We ran r2SCAN+rVV10 on the BaTe (100) (Fm3̄m)/Ba₄As₂O (001) (I4/mmm) interface, fit 2 and found that its ideal work of separation (W_sep) is 0.359 J/m^2, its shortest film–substrate distance is 3.45 Å and its interface dipole potential step ΔV is 0.528 eV.
When the LiCoO₂ (101̄4) (R3̄m)/CdTe (110) (F4̄3m) interface is calculated with r2SCAN+rVV10, the ideal work of separation (W_sep) is 0.375 J/m^2, the shortest film–substrate distance is 2.31 Å and the interface dipole potential step ΔV is -0.189 eV.
When the SnS₂ (0001) (P3̄m1)/ZrO₂ (101) (P4₂/nmc) interface is calculated with r2SCAN+rVV10, the ideal work of separation (W_sep) is 0.471 J/m^2, the shortest film–substrate distance is 3.03 Å and the interface dipole potential step ΔV is -0.579 eV.
When F-43m GaN(111)A on R3m MoS2(0001) is calculated with r2SCAN+rVV10, the ideal work of separation (W_sep) is 0.603 J/m^2, the shortest film–substrate distance is 1.59 Å and the interface dipole potential step ΔV is -0.166 eV.
We ran r2SCAN+rVV10 on Fm-3m Cu(111) on P-6m2 ZrTe(11-20) and found that its ideal work of separation (W_sep) is 1.98 J/m^2, its shortest film–substrate distance is 2.60 Å and its interfacial contact potential is 1.14 eV.
When the Mg (0001) (P6₃/mmc)/MgB₂ (0001) (P6/mmm) interface is calculated with r2SCAN+rVV10, the ideal work of separation (W_sep) is 3.72 J/m^2, the shortest film–substrate distance is 2.35 Å and the interfacial contact potential is -1.70 eV.
When the Ta (100) (Im3̄m)/HfO₂ (111̄) (P2₁/c) interface is calculated with r2SCAN+rVV10 (remark: this method failed a lab check: work of separation), the ideal work of separation (W_sep) is 2.30 J/m^2.
When the ScSb (100) (Fm3̄m)/ZnS (110) (F4̄3m) interface is calculated with r2SCAN+rVV10 (remark: this method failed a lab check: work of separation), the ideal work of separation (W_sep) is 0.384 J/m^2.